Simulation summary

With r2SCAN+rVV10, we obtain for Pnma YAlO3(001) on Fdd2 Au2O3(010) an interfacial work of separation of 2.50 J/m2, a shortest nearest-neighbor distance across the interface of 1.99 angstrom and an interfacial dipole energy of -0.27 eV.
Calculations on I4/mmm SnF4(001) on F-43m BN(100) with r2SCAN+rVV10 with HSE06 band edges yield a valence band step from BN to SnF4 of -4.34 eV and a conduction band step from BN to SnF4 of -4.59 eV.
With r2SCAN with HSE06 band edges, we obtain for a Sc3Si5 contact to Si(110), with Pd segregation (remark: this method failed its lab check) an electron injection barrier of 0.68 eV and a hole injection barrier of 0.44 eV.
With r2SCAN+rVV10, we obtain for tetragonal Si3Ge(112) [diamond structure (110)] with a cubic NiAl(110) overlayer a shortest nearest-neighbor distance across the interface of 2.24 angstrom and an interfacial dipole energy of 0.16 eV.
Calculations on Mo0.75W0.25Te2 on MoSeS with r2SCAN+rVV10 with HSE06 band edges (remark: this method failed a lab check: barrier for holes) yield a valence band step from Mo0.75W0.25Te2 to MoSeS of -1.198 eV.
Calculations on Fm-3m YSb(100) on P4/nmm SrTiN2(001) with r2SCAN+rVV10 with HSE06 band edges (remark: this method failed a lab check: a barrier's change between two metals on one substrate) yield an electron injection barrier of 1.48 eV and a hole injection barrier of 0.43 eV.
Calculations on the orthorhombic GeSe(100)/tetragonal La2O2Te(101) interface with r2SCAN+rVV10 with HSE06 band edges yield a valence band step from La2O2Te to GeSe of -0.95 eV and a conduction band step from La2O2Te to GeSe of -2.23 eV.
Calculations on an a-SiO2/largely crystalline HfO2 stack with a dipole layer of 75% Ge/25% B oxide with r2SCAN with HSE06's opening (remark: a learned potential made the glass) yield a theoretical slab band-gap energy of 4.771 eV.
With a dielectric-dependent hybrid + SOC, we obtain for β-Ga2O3/β-Al0.5In0.25Ga1.25O3 on β-Al0.5In0.25Ga1.25O3(−201) (remark: this method failed a lab check: barrier for holes) a valence band step from β-Al0.5In0.25Ga1.25O3 to β-Ga2O3 of -0.154 eV.
With r2SCAN+rVV10, we obtain for orthorhombic BaCu2S2(001) with an orthorhombic TiGe2(111) overlayer a shortest nearest-neighbor distance across the interface of 2.29 angstrom and an interfacial dipole energy of -0.47 eV.
With r2SCAN+rVV10, we obtain for I4/mmm ZrAl3(001) on Fm-3m TaN(100) an interfacial work of separation of 2.35 J/m2, a shortest nearest-neighbor distance across the interface of 2.08 angstrom and a ΔΦ (ZrAl3 relative to TaN) of 1.17 eV.
Calculations on orthorhombic NiSi(001) with a rhombohedral AlF3(01-12) overlayer with r2SCAN+rVV10 (remark: an idealized interface; this method failed its lab check) yield an inverse interfacial capacitance density at fixed ionic positions of 0.9 m²/F and a ΔEOT (frozen ions) of 0.3 angstrom.